DFT results

Within PBEsol, Bi1 Nb1 O8 Si2 [I-4m2] (+0.75% uniaxial strain along [001]) is found to have a volume of 12 Å³/atom.